DFT results

With r2SCAN, we obtain for K2PdSe2 (space group Cmc21) an E_form of -1.04 eV/atom. Calculations on the (010) surface plane of ordered Ta0.5Nb0.5Au (space group Cmm2) (film thickness 4.2 Å) with r2SCAN yield a surface energy of 1.73 J m-2. Calculations on AgH4WNS4 (space group I-4) with r2SCAN+D3(BJ) yield a median of the optical transition energies of 4.990 eV. With r2SCAN, we obtain for O substituting for F in Rb2NaTiF6 (space group Fm-3m) (1 in 24) a net spin magnetic moment per cell of 2.999 μ_B and a largest local magnetic moment (spin contribution) of 0.768 μ_B.